When Sr3Zn2Ge4 in C2/m is calculated with DFT-r2SCAN, the resistivity times mean free path along worst axis is 163 ×10⁻¹⁶ Ω m².